First-principles data

| Formula | Space group | Functional | Average electron effective mass [m₀] |
|---|---|---|---|
| RbNaMgTe2 | I-4m2 | r²SCAN+rVV10 | 0.24 |
| Li₃YTe₃ | R3̄, No. 148 | r²SCAN+rVV10 | 1.10 |
| Y₂CrO₆ | C2/c, No. 15 | DFT (r2SCAN) | 6.40 |
| BaSr(SO₃)₂ | C2/c, No. 15 | DFT (r2SCAN) | 2.30 |
| C₁₂H₃₀Cl₃CoN₆ | R3̄, No. 148 | r²SCAN+rVV10 | 31.00 |
| monohydrocalcite (CaCO₃·H₂O) | - | r²SCAN+rVV10 | 0.92 |
| NH₄PH₂Se₂ | Cmme, No. 67 | r²SCAN+rVV10 | 0.39 |
| Lu2Co(SO4)2(TeO3)2 | P-1 | r²SCAN+U | 13.00 |